Compound, Space group, Case, Method, Remark, Result
amorphous ternary oxide containing gallium and zinc in a mole ratio of 1 to 5, -, "O atom (bonded to 3 Zn; to 4 Zn without the defect; 1.71 Å from the defect) at interstitial H (charge +1; as a hydroxyl; nearest metals Zn at 2.4 Å, Zn at 2.4 Å, Zn at 2.6 Å, Zn at 2.8 Å and Zn at 2.8 Å)", HSE06 on r²SCAN geometries, such values missed their lab check; a learned potential made the glass; includes a lasting rearrangement of the glass, nuclear quadrupole coupling constant C_Q of ¹⁷O 4.22 MHz
wurtzite AlN, P63mc, "C on N's site, charge +2, spin 1/2, about Cs symmetry, nucleus: Al with 4 N at 1.88 to 1.91 Å, 4.96 Å from the atom with the most spin, mean of 2 alike", PBEsol on HSE06 geometries, this charge is never the stable one; the ground state is unsure, ²⁷Al quadrupolar coupling constant -2.25 MHz; spin density integrated over the atom's Voronoi cell 0.005 electrons